A freestanding 0.65-nm-thick (111)-oriented thin film of Al₂Sc in No. 227 (atomic layers: 5, termination: Al on Sc (both faces), unrelaxed first interlayer spacing: 1.64 Å, temperature: 300 K, current direction: [10-1]) was studied in PBEsol on rescaled r2SCAN geometries (remark: not checked against measurements; very sensitive to the Fermi level), where its ballistic-limit G/W equals 3.81 G₀/nm, its specific ballistic conductance Gb/A equals 0.452 ×10¹⁵ S/m², its ballistic conductance per unit area relative to bulk equals 0.831 and its ratio of electrical conductivity to that of the bulk for a common constant relaxation time equals 0.704.